Calculated properties

We ran DFT (r2SCAN) on Cu₂YCsP₂ in P3̄m1 and found that its formation energy per atom is -0.84 eV atom⁻¹.

We ran DFT (r2SCAN) on LaNiPd in P-6m2 and found that its formation energy per atom is -0.51 eV atom⁻¹.